ordered Mg0.5Zn0.5O (Cm), +1.5% shear strain between [100] and [010]; rigid-ion Morse (force field); energy relative to the unstrained cell: 0.335 meV/atom; shear stress: 0.605 GPa
AgCdCu (Imma), +2% biaxial strain in the (010) plane, other dimensions held; AM05; density of states within about 0.2 eV of the Fermi level: 0.345 states/eV per atom
O8Ta3V (P2/m), +2% biaxial strain in the (001) plane, other dimensions held; r²SCAN; magnetic moment: 0.3 μB/atom
Sn2HfRuO6 (C2/m); GGA-PBE; density: 7.692 g/cm³; mean distance to the nearest neighbour: 2.100 Å; lattice constant a: 9.757 Å; lattice constant b: 5.696 Å; lattice constant c: 5.856 Å; β of the conventional cell: 125.6 °
AlLa2O6Sc (P4/mmm); GGA-PBEsol; lattice constant a: 3.928 Å; lattice constant c: 7.725 Å; density: 6.208 g/cm³; mean distance to the nearest neighbour: 2.068 Å
Sr2CaO3 (P-3m1), +1.2% biaxial strain in the (0001) plane; revPBE+D3; energy relative to the unstrained cell: 2.654 meV/atom; mean in-plane stress, positive in tension: 2.153 GPa
B2CaO6Pt (R-3), +1.5% biaxial strain in the (10-10) plane; HSE06@PBE; computed smallest direct gap: 3.946 eV
BeHg3Mg3Te7 (R3m); PBEsol+D3(BJ); hole mass (harmonic mean over directions): 0.190 m_e
Co3Ni3Ru2 (P4mm); MACE-MPA-0 (machine-learned potential); volume: 12 Å³/atom
CdMn3Se4 (P3m1); PBE0; computed band gap: 2.3 eV
ordered ReSe1.5Te0.5 (P3m1); GGA-PBE (remark: doubtful: it includes the strain energy of another functional's geometry); formation energy: 0.1 eV/atom
O4RuV (Cmmm), -0.5% biaxial strain in the (001) plane; DFT-LDA; density of states within about 0.2 eV of the Fermi level: 0.592 states/eV per atom